Simulation summary

Formula	Case	Method	Result
gaseous CHF2I⁺	doublet, cation of: difluoroiodomethane	ωB97X-D3(BJ)	C-H distance 1.091 Å; C-F distance (center to ligand) 1.295 Å; C-I distance 2.353 Å; F-C-F angle 113 degrees; F-C-H angle 115 degrees; F-C-I angle 104 degrees
the reactant complex of the gas-phase abstraction Ru(Me-amd)2(CO)2 + H → Ru(CH3NC(CH2)NCH3)(Me-amd)(CO)2 + H2	doublet; Me-amd: N,N'-dimethylacetamidinate	ωB97X-D3(BJ)	C-H distance (bond that the reaction breaks) 1.10 Å; C-H Mayer bond order (bond that the reaction breaks) 0.95; H-H distance (bond that the reaction forms) 3.20 Å; H-H Mayer bond order (bond that the reaction forms) 0.00
gaseous CH3Cl	-	PBE0-D3(BJ)	C-H distance (centre to ligand) 1.086 Å; C-Cl distance (centre to ligand) 1.774 Å; intrinsic atomic orbital charge on the central C -0.52 e; Bader charge on the central C 0.14 e
gaseous SiCl3N(C(CH3)(NCH3))(CH3)	-	PBE0-D3(BJ)	C-H distance 1.09 Å; shortest C-N distance 1.290 Å; longest C-N distance 1.44 Å; C-C distance 1.48 Å; Si-N distance 1.79 Å; shortest Si-Cl distance 2.070 Å
the gas-phase abstraction Ni(tmeda)Cl2 + CH3 → Ni(CH3N(CH2)CH2CH2N(CH3)CH3)Cl2 + CH4	tmeda: tetramethylethylenediamine	ωB97X-D3(BJ)	C-H distance (reacting bond in the first reactant) 1.10 Å; C-H Mayer bond order (reacting bond in the first reactant) 0.94; Hirshfeld charge on the Ni in the first reactant 0.28 e; Hirshfeld charge on the C at the reaction site in the first reactant -0.06 e
the transition state of the gas-phase abstraction AlH(CH3)2 + H → AlH(CH2)(CH3) + H2	doublet path	ωB97X-D3(BJ)	C-H distance (breaking bond) 1.33 Å; C-H Mayer bond order (breaking bond) 0.49; H-H distance (forming bond) 0.97 Å; H-H Mayer bond order (forming bond) 0.46
gaseous SiH3OCH3	-	PBE0-D3(BJ)	C-H distance 1.09 Å; C-O distance 1.41 Å; Si-O distance 1.64 Å; shortest Si-H distance 1.480 Å; longest Si-H distance 1.49 Å
gas-phase abstraction Si(CH3)3(N(CH3)2) + H → Si(CH3)3(N(CH2)(CH3)) + H2	-	ωB97X-D3(BJ)	C-H distance (reacting bond in the first reactant) 1.10 Å; C-H Mayer bond order (reacting bond in the first reactant) 0.96; Hirshfeld charge on the C at the reaction site in the first reactant -0.07 e
gas-phase abstraction Ru(PhEt)(chd) + CH3 → Ru(cyclo[C(CHCH3)CHCHCHCHCH])(chd) + CH4	PhEt: ethylbenzene, chd: 1,3-cyclohexadiene	ωB97X-D3(BJ)	C-H distance (reacting bond in the first reactant) 1.10 Å; C-H Mayer bond order (reacting bond in the first reactant) 0.94; Hirshfeld charge on the Ru in the first reactant 0.32 e; Hirshfeld charge on the C at the reaction site in the first reactant -0.07 e
reactant complex of the gas-phase abstraction Ru(EtCp)(dmpd) + OH → Ru(cyclo[C(CH2CH2)CHCHCHCH])(dmpd) + H2O	doublet; dmpd: 2,4-dimethylpentadienyl	ωB97X-D3(BJ)	C-H distance (bond that the reaction breaks) 1.10 Å; C-H Mayer bond order (bond that the reaction breaks) 0.96; O-H distance (bond that the reaction forms) 3.06 Å; O-H Mayer bond order (bond that the reaction forms) 0.00
gas-phase abstraction Ru(EtCp)(dmpd) + H → Ru(cyclo[C(CH2CH2)CHCHCHCH])(dmpd) + H2	dmpd: 2,4-dimethylpentadienyl	ωB97X-D3(BJ)	C-H distance (reacting bond in the first reactant) 1.10 Å; C-H Mayer bond order (reacting bond in the first reactant) 0.97; Hirshfeld charge on the Ru in the first reactant 0.34 e; Hirshfeld charge on the C at the reaction site in the first reactant -0.12 e
reactant complex of the gas-phase abstraction Al(CH3CH(CH3)O)(CH3)2 + OH → Al(CH3CH(CH2)O)(CH3)2 + H2O	multiplicity = 2	ωB97X-D3(BJ)	C-H distance (bond that the reaction breaks) 1.10 Å; C-H Mayer bond order (bond that the reaction breaks) 0.96; O-H distance (bond that the reaction forms) 2.77 Å; O-H Mayer bond order (bond that the reaction forms) 0.00
the transition state of the gas-phase abstraction Rh(C2H4)2(acac) + H → Rh(CH3C(O)CHC(CH2)O)(C2H4)2 + H2	doublet path; acac: acetylacetonate	ωB97X-D3(BJ)	C-H distance (breaking bond) 1.32 Å; C-H Mayer bond order (breaking bond) 0.51; H-H distance (forming bond) 0.96 Å; H-H Mayer bond order (forming bond) 0.48
transition state of the gas-phase oxidative addition MoCp2 + CH4 → MoH(CH3)Cp2	on the S = 1 surface	ωB97X-D3(BJ)	C-H distance (breaking bond) 1.42 Å; C-H Mayer bond order (breaking bond) 0.39; Mo-C distance (forming bond) 2.27 Å; Mo-C Mayer bond order (forming bond) 0.65; Mo-H distance (forming bond) 1.69 Å; Mo-H Mayer bond order (forming bond) 0.57
reactant complex of the gas-phase abstraction Cu(dmap)2 + H → Cu(CH3N(CH2)CH2CH(CH3)O)(dmap) + H2	singlet; dmap: 1-dimethylamino-2-propoxide	ωB97X-D3(BJ)	C-H distance (bond that the reaction breaks) 1.10 Å; C-H Mayer bond order (bond that the reaction breaks) 0.95; H-H distance (bond that the reaction forms) 2.31 Å; H-H Mayer bond order (bond that the reaction forms) 0.00
gaseous CH2F⁻	singlet, anion of: fluoromethyl radical	ωB97X-D3(BJ)	C-H distance (center to ligand) 1.114 Å; C-F distance 1.500 Å; F-C-H angle 102 degrees; H-C-H angle 104 degrees